Calculated properties

| Formula | Space group | System | Method | E_surf [J/m2] |
|---|---|---|---|---|
| KYC4 | C2/m | (010) surface, 7.7 Å film | DFT-PBE | 0.53 |